DFT results

r2SCAN predicts that F at the coincidence interface of W(001) with TiN(001) (one solute atom per 0.80 nm², matched at 8:9 surface cells, rotated by 45°, TiN strained by -0.2% and -0.2%) (remark: this method missed its lab check; an idealized interface, with no sites tried inside the TiN) has a change in Griffith work of interfacial separation per solute atom (Rice-Wang, negative if embrittling), solute on the TiN fracture surface of -1.62 eV and a ΔW_sep/A, solute on the TiN fracture surface of -0.32 J/m2.